Computed values

formula, case, theory, remark, result
amorphous-phase InGaZnO4, "In atom (neighbours O at 2.04, 2.08, 2.14, 2.15 and 2.31 Å; nearest metal Ga at 2.97 Å; 2.53 Å from the defect) at an O vacancy holding two H (charge +1; as two H on metals; the missing O was bonded to 2 In, 1 Ga and 1 Zn; nearest metals Ga at 2.1 Å, In at 2.2 Å, Zn at 2.3 Å, In at 2.5 Å and Zn at 3.2 Å)", DFT-r2SCAN, a learned potential made the glass; the structure isn't a minimum in HSE06; this method's Ga and In couplings were 30 to 70% too small in two measured radicals; the isotropic part lacks core polarization; this form is never the stable one in HSE06, isotropic ¹¹⁵In hyperfine coupling -46.2 MHz; principal ¹¹⁵In hyperfine value (smallest in size) -44.9 MHz; principal ¹¹⁵In hyperfine value (middle in size) -45.8 MHz; principal ¹¹⁵In hyperfine value (largest in size) -48.0 MHz
hydroxylated (101) face of α-cristobalite (SiO2) bearing 4.9 Q³ silanols per nm², "etch step (*CH2)(*O)2SiF + HF(g) + HF(g) → (*CH2)(*O)SiF2 + *OH + HF(g) (HF breaking the Si-O back bond, with a second HF as the proton's relay; CH2 in place of one of the site's O neighbours), 1.63 nm² surface cell", rev-vdW-DF2//r²SCAN+rVV10, not checked against measurements, "co-adsorption energy of both molecules before reaction (negative if bound) -1.29 eV; reaction energy (from the separated reactants to the separated products) 0.19 eV; reaction energy (from the separated reactants to the separated products, at the best site found) -0.33 eV; reaction energy (from the separated reactants to the adsorbed products, before desorption) -0.32 eV"